At the HSE06 (partly with r²SCAN force constants) + T-matrix and Boltzmann transport level, Ni on Al's site in alpha-Al2O3 (R-3c) (charge -1, 2 unpaired electrons, no free-carrier scattering, 1e20 defects/cm³, 300 K, relaxation-time approximation) (remark: the same calculation in r2SCAN missed its lab check on dopants that give free carriers; the defect's scattering is probably a little low; leaves out scattering by the defect's spin or reorientation) shows a phonon frequency (below which 50% of the heat is carried) of 4.4 THz and a phonon mean free path (below which 50% of the heat is carried) of 55 nm.

At the HSE06 (partly with r²SCAN force constants) + T-matrix and Boltzmann transport level, Fe on C's site in 3C-SiC (F-43m) (neutral, Fe relaxed off the site, like an interstitial beside a vacancy, 1e20 defects/cm³, 300 K, relaxation-time approximation) (remark: the same calculation in r2SCAN missed its lab check; may not be converged in the phonon mesh; from a small supercell, whose images affect the defect strongly) shows a phonon frequency (below which 50% of the heat is carried) of 1.9 THz and a phonon mean free path (below which 50% of the heat is carried) of 3200 nm.

According to HSE06 (partly with r²SCAN force constants) + T-matrix and Boltzmann transport, the Liᵢ defect in diamond (C) (charge +1, no free-carrier scattering, 1e20 defects/cm³, 300 K, relaxation-time approximation) (remark: the same calculation in r2SCAN missed its lab check on dopants that give free carriers; from a small supercell, whose images affect the defect strongly) has a phonon frequency (below which 50% of the heat is carried) of 9.0 THz and a phonon mean free path (below which 50% of the heat is carried) of 1000 nm.

According to HSE06 (partly with r²SCAN force constants) + Boltzmann transport (3- and 4-phonon and isotope scattering), diamond cubic Si (300 K, relaxation-time approximation) has a phonon frequency (below which 10% of the heat is carried) of 0.93 THz, a phonon frequency (below which 50% of the heat is carried) of 2.8 THz and a phonon frequency (below which 90% of the heat is carried) of 6.6 THz.

At the r²SCAN + T-matrix and Boltzmann transport level, the Sc_Al defect in wurtzite AlN (neutral, 1e20 defects/cm³, 300 K, relaxation-time approximation) (remark: this method missed its lab check) shows a phonon frequency (below which 50% of the heat is carried) of 3.7 THz and a phonon mean free path (below which 50% of the heat is carried) of 420 nm.

According to PBEsol (partly with r²SCAN force constants) + T-matrix and Boltzmann transport, the Mg_In defect in bixbyite In₂O₃ (Ia3̄) (C2-symmetric In site, charge -1, no free-carrier scattering, 1e20 defects/cm³, 300 K, relaxation-time approximation) (remark: the same calculation in r2SCAN missed its lab check on dopants that give free carriers; the defect's scattering is probably a little low) has a phonon frequency (below which 50% of the heat is carried) of 1.5 THz and a phonon mean free path (below which 50% of the heat is carried) of 120 nm.

At the HSE06 (partly with r²SCAN force constants) + T-matrix and Boltzmann transport level, the Ga vacancy in ZnInGaO₄ (R3m) (ordered model, charge -3, no free-carrier scattering, 1e20 defects/cm³, 300 K, relaxation-time approximation) (remark: the same calculation in r2SCAN missed its lab check on dopants that give free carriers; the defect's scattering is probably a little low; the real, disordered material conducts heat much less well; a lower structure may have been missed; this charge state may not be the stable one) shows a phonon frequency (below which 50% of the heat is carried) of 1.3 THz and a phonon mean free path (below which 50% of the heat is carried) of 250 nm.

At the HSE06 (partly with r²SCAN force constants) + T-matrix and Boltzmann transport level, the Cl_O defect in rutile GeO₂ (P4₂/mnm) (charge +1, no free-carrier scattering, 1e20 defects/cm³, 300 K, relaxation-time approximation) (remark: the same calculation in r2SCAN missed its lab check on dopants that give free carriers; the defect's scattering is probably a little low; rough, as an atom is too loosely held to be harmonic) shows a phonon frequency (below which 50% of the heat is carried) of 4.1 THz and a phonon mean free path (below which 50% of the heat is carried) of 56 nm.

According to HSE06 (partly with r²SCAN force constants) + T-matrix and Boltzmann transport, the H_P defect in zinc-blende GaP (F4̄3m) (charge +2, H relaxed off the site, no free-carrier scattering, 1e20 defects/cm³, 300 K, relaxation-time approximation) (remark: the same calculation in r2SCAN missed its lab check on dopants that give free carriers; the defect's scattering is probably a little low; rough, as an atom is too loosely held to be harmonic) has a phonon frequency (below which 50% of the heat is carried) of 1.1 THz and a phonon mean free path (below which 50% of the heat is carried) of 530 nm.

According to r²SCAN + T-matrix and Boltzmann transport, Hf on Ga's site in zinc-blende GaAs (F-43m) (charge +1, no free-carrier scattering, 1e20 defects/cm³, 300 K, relaxation-time approximation) (remark: this method missed its lab check on dopants that give free carriers; the defect's scattering is probably a little low) has a phonon frequency (below which 50% of the heat is carried) of 1.5 THz and a phonon mean free path (below which 50% of the heat is carried) of 110 nm.

According to HSE06 (partly with r²SCAN force constants) + T-matrix and Boltzmann transport, the W_B defect in c-BN (neutral, 1 unpaired electron, 1e20 defects/cm³, 300 K, relaxation-time approximation) (remark: the same calculation in r2SCAN missed its lab check; leaves out scattering by the defect's spin or reorientation; from a small supercell, whose images affect the defect strongly; the force constants are rough) has a phonon frequency (below which 50% of the heat is carried) of 12 THz and a phonon mean free path (below which 50% of the heat is carried) of 84 nm.

At the r²SCAN + T-matrix and Boltzmann transport level, the Sb_Ge defect in zinc-blende GeSi (ordered model, charge +1, no free-carrier scattering, 1e20 defects/cm³, 300 K, relaxation-time approximation) (remark: this method missed its lab check on dopants that give free carriers; the real, disordered material conducts heat much less well) shows a phonon frequency (below which 50% of the heat is carried) of 1.7 THz and a phonon mean free path (below which 50% of the heat is carried) of 880 nm.

At the HSE06 (partly with r²SCAN force constants) + T-matrix and Boltzmann transport level, the In_Ga defect in β-Ga₂O₃ (octahedral Ga site, neutral, 1e20 defects/cm³, 300 K, relaxation-time approximation) (remark: the same calculation in r2SCAN missed its lab check) shows a phonon frequency (below which 50% of the heat is carried) of 2.2 THz and a phonon mean free path (below which 50% of the heat is carried) of 73 nm.

At the HSE06 (partly with r²SCAN force constants) + T-matrix and Boltzmann transport level, Pt on In's site in zinc-blende InP (F-43m) (charge -1, no free-carrier scattering, 1e20 defects/cm³, 300 K, relaxation-time approximation) (remark: the same calculation in r2SCAN missed its lab check on dopants that give free carriers; the defect's scattering is probably a little low; rough, as its electronic state depends on the k-points; the force constants are rough) shows a phonon frequency (below which 50% of the heat is carried) of 0.90 THz and a phonon mean free path (below which 50% of the heat is carried) of 550 nm.

According to PBEsol (partly with r²SCAN force constants) + T-matrix and Boltzmann transport, P on Mg's site in MgO (Fm-3m) (charge +3, no free-carrier scattering, 1e20 defects/cm³, 300 K, relaxation-time approximation) (remark: the same calculation in r2SCAN missed its lab check on dopants that give free carriers; the defect's scattering is probably a little low) has a phonon frequency (below which 50% of the heat is carried) of 5.4 THz and a phonon mean free path (below which 50% of the heat is carried) of 36 nm.